With r²SCAN on r²SCAN+rVV10 geometries, we obtain for a Mo atom (bonded to 4 N, and to O and Ru of the surface) of intact adsorbed Mo(NtBu)2(NMe2)2 on Ru(0001), with a quarter layer of O in hcp hollows (2×2) (coverage 0.57 per nm²) a Bader charge of Mo (ground state) of 2.13 e, a Bader charge of Mo (with the core hole, counting its charge) of 1.67 e and an adsorbate's gain of Bader electrons with the core hole (which overstates the charge transfer) of 1.11.

With r²SCAN on r²SCAN+rVV10 geometries, we obtain for a surface Mo atom (bonded to 10 Mo, and to 2 C of the adsorbate; level with the adsorbate-free surface's top heavy atom; one of 3 alike) beside intact adsorbed Ru(acac)3 on pristine Mo(110) (coverage 0.65 per nm²) (remark: partly dissociated, with a bond stretched by over 18%; at best metastable, as a reacted form is lower) a Bader charge of Mo (ground state) of 0.21 e, a Bader charge of Mo (with the core hole, counting its charge) of -0.24 e and a range of the initial-state Mo 3d5/2 shifts over the like atoms (highest less lowest) of 0.17 eV.

Calculations on Al on In's site next to Mo on In's site in bixbyite In2O3 [Ia-3] (charge +3, on the In site with 6 O at 2.18 Å and the In site with 6 O at 2.13 to 2.23 Å, atom: Mo with 6 O at 1.82 to 2.18 Å, part of the defect) with r2SCAN yield a Bader charge of Mo (ground state) of 2.78 e.

Calculations on an extra Mo atom in amorphous Na2Si2O5 (charge +2, mean over cells) with r2SCAN (remark: a learned potential made the glass) yield a Bader charge of Mo (at the transition state of migration) of 1.38 e, a net spin moment (at the transition state of migration) of 4 μB, a distance from Mo to its nearest atom (at the transition state of migration) of 2.02 Å and a strain energy of the glass (at the transition state of migration) of 4.66 eV.

Calculations on fluorine at the sulfur position complexed with rhenium at the molybdenum position in molybdenite (MoS2) [P63/mmc, hexagonal] (2H polytype, at the measured lattice, charge 0, atom: Mo with 1 F at 2.14 Å and 5 S at 2.39 to 2.41 Å, 2.1 Å from the defect) with r2SCAN yield a Bader charge of Mo (ground state) of 1.37 e and a change in the Bader charge of Mo (from the perfect crystal) of 0.11 e.

Calculations on a Mo atom (bonded to 1 F at 2.14 Å, 1 O at 2.22 Å and 8 Mo at 2.65 to 3.17 Å; bonded to the added F; in the electrode's outer plane) at interstitial F (1.7 Å into the amorphous SiO2 from the electrode's outer plane) in a stack of amorphous SiO2 sandwiched between Mo(110) electrodes with 1.8 additional O atoms/nm² with r2SCAN (remark: one small model of the interface; the stack has a lower, rebuilt form) yield a Bader charge of Mo (ground state) of 0.47 e.

Calculations on Mo on Ta's site in TaB2 [P6/mmm] with r2SCAN yield a Bader charge of Mo of 0.92 e, a magnetic moment of Mo of 0 μB, a relaxation volume of -0.3 Å³ and a shortest Mo-B distance of 2.32 Å.